Within r2SCAN with semicore states, an In atom (bonded to 5 O at 2.01 to 2.27 Å) in amorphous indium zinc oxide with an atomic In:Zn ratio of 2:1 (defect-free, quenched sample 1) (remark: such values missed their lab check, which had only other elements; a learned potential made the glass) is found to have a ¹¹⁵In NMR quadrupolar coupling parameter C_Q of -280 MHz. Within r2SCAN with semicore states, an In atom (bonded to 6 O at 2.09 to 2.59 Å) in amorphous InGaZnO4 of low density (5.53 g/cm³) (defect-free, quenched sample 4) (remark: such values missed their lab check, which had only other elements; a learned potential made the glass) is found to have a ¹¹⁵In NMR quadrupolar coupling parameter C_Q of -193 MHz.